DFT results

PBEsol+D3(BJ) run on LiAgHgSiSe4 in Pc, no. 7 (remark: doubtful: it includes the strain energy of another functional's geometry) finished: energy of mixing from Li2HgSiSe4 and Ag2HgSiSe4 in the Pmn21 structure = -1.165 meV/atom